With r2SCAN+rVV10, we obtain for a single magnesium adatom on the chlorine-terminated (111) surface of silicon (one chlorine atom per top-layer atom) a closest Cl separation at the diffusion saddle point (lowest-barrier hop) of 2.31 angstrom, a height above the topmost atom of the clean surface at the saddle point of the lowest-barrier hop of -0.23 angstrom and an adatom spin moment magnitude (Hirshfeld) at the lowest-barrier hopping saddle point of 0.00 Bohr magnetons.